Calculated properties

Within DFT-PBE, trigonal CdZnSeTe in P3m1, No. 156 (biaxially strained by +1.5% in the (11-20) plane) is found to have a mean electron effective mass of 0.07 electron masses.